{"compound": "HfTaSe3Te", "space_group": "P3m1, no. 156", "method": "rVV10", "min. optical phonon freq. at Γ (imag. as negative) [1/cm]": 21.88}
{"compound": "Nb8Re", "space_group": "I4/mmm", "method": "LDA", "electronic density of states near the Fermi level (within about 0.2 eV) [states/eV per atom]": 1.135}
{"compound": "TaGe2", "space_group": "Fddd, no. 70", "method": "r2SCAN", "ΔE_f [eV per atom]": 0.00}
{"compound": "Ca7Sb3O2", "space_group": "I4/mmm, no. 139", "method": "r2SCAN", "bulk modulus B [GPa]": 52}